Simulation summary

Pt [Fm-3m], Nb on Pt's site at the 1/2⟨110⟩ 60° dislocation, Burgers vector 1/2⟨110⟩, line along ⟨110⟩, glide plane (111), one defect per 8.3 Å of line by PBEsol → distance between Nb and its closest neighboring atom at the core 2.68 Å, Loewdin partial charge of the niobium atom at the dislocation core 0.26 e, lowest-energy site to core center distance 4.8 Å, percentage excess in Voronoi volume at its preferred site in the pristine core 2.7 %